{"compound": "Sc2Mo4Ni3C3", "space_group": "C2/c", "method": "r2SCAN", "electronic density of states at the Fermi level N(E_F) [per eV per atom]": 0.68}
{"compound": "Y6InSi2Se3", "space_group": "C2/m", "method": "r2SCAN+rVV10", "real dielectric function ε_1(633 nm)": 2.9, "imaginary permittivity ε″ at 633 nm": 11}